DFT results

Compound  Case  Method  Remark  Isotropic ⁵¹V hyperfine coupling a [MHz]  Axial ⁵¹V hyperfine coupling b (A∥ = a + 2b) [MHz]
4H-CSi  pair made of an interstitial F atom and vanadium replacing Si, 4H polytype, charge -1, spin 1/2, on the hexagonal site of Si, about Cs symmetry, nucleus: V with 1 F at 1.89 Å and 4 C at 1.99 to 2.03 Å, part of the defect and with the most spin  DD-PBE0 on HSE06 geometries  transition-metal guests' couplings missed their lab check; a mean over unlike nuclei or directions; the orbital term is left out, and may be large  -68.7  -88.8